[PBEsol] monoclinic Co2GeSi(100) surface in P21, No. 4, thickness t = 4.5 Å: WF = 4.62 eV
[PBE] trigonal InAlPAs in P3m1, No. 156, neutral aluminum monovacancy, 36-atom simulation cell: average outward movement of the atoms coordinating the defect site = -0.119 Å, displacement d_max of the most displaced host atom = 0.656 Å